DFT results

PET-OMat-S (machine-learned potential) gives ordered In$_{0.5}$Ga$_{0.5}$Se (space group P4/nbm, tetragonal) (remark: doubtful: the cell and its end members may not have kept one structure) an energy of mixing from InSe and GaSe in the I4/mcm structure of 14.66 meV/atom.